Simulation summary

- Fe$_{3}$Se$_{2}$S$_{4}$ (P2$_{1}$/c, #14), temperature: 600, doping: 21: scattering in proportion to the density of states in r2SCAN with spin-orbit coupling Seebeck coefficient at 600 K and an electron concentration of 10²¹ cm⁻³ with a scattering rate proportional to the density of states -130 μV/K, thermopower at 600 K for hole doping of 10²¹ cm⁻³ in the DOS scattering model 59 μV/K
- PdO2 (Pnnm), temperature: 600, doping: 21: scattering in proportion to the density of states in r2SCAN with spin-orbit coupling Seebeck coefficient at 600 K and an electron concentration of 10²¹ cm⁻³ with a scattering rate proportional to the density of states -165 μV/K, thermopower at 600 K for hole doping of 10²¹ cm⁻³ in the DOS scattering model 113 μV/K
- BaMg2P2 (P-3m1), temperature: 600, doping: 21: scattering in proportion to the density of states in r2SCAN with spin-orbit coupling Seebeck coefficient at 600 K and an electron concentration of 10²¹ cm⁻³ with a scattering rate proportional to the density of states -49 μV/K, thermopower at 600 K for hole doping of 10²¹ cm⁻³ in the DOS scattering model 63 μV/K
- Ba2YNbO6 (Fm-3m), temperature: 600, bands: hse06, doping: 21: Boltzmann transport with scattering in proportion to the density of states (r2SCAN's bands fitted to HSE06's, with spin-orbit coupling) Seebeck coefficient at 600 K and an electron concentration of 10²¹ cm⁻³ with a scattering rate proportional to the density of states -130 μV/K, thermopower at 600 K for hole doping of 10²¹ cm⁻³ in the DOS scattering model 203 μV/K
- CuH (P6$_{3}$mc, #186): Boltzmann transport with scattering in proportion to the density of states (r2SCAN's bands fitted to HSE06's, with spin-orbit coupling) Seebeck coefficient at 600 K and an electron concentration of 10²¹ cm⁻³ with a scattering rate proportional to the density of states -36 μV/K, thermopower at 600 K for hole doping of 10²¹ cm⁻³ in the DOS scattering model 56 μV/K